Computed values

CoPtO2 delafossite, substitutional Fe on the Co site, 1/7 substitution / WC (remark: doubtful: it includes the strain energy of another functional's geometry) / energy of substitution -0.07 eV
SnHfSe2Te2 [P2/m, No. 10], free-standing 2D crystal, 1 ML / rVV10 / theoretical bandgap 0.00 eV
InSc2YN4 [P2/m, No. 10] / GGA-PBE / theoretical width of the largest electronic gap close to EF 0.809 eV / theoretical HOMO-LUMO gap 0.809 eV
tiemannite (HgSe), (110) surface, film thickness 11.1 Å / TPSS / theoretical Eg (direct) 0.405 eV; vs measured: bulk HgSe (F-43m): band gap 0.0 eV (zero-gap material)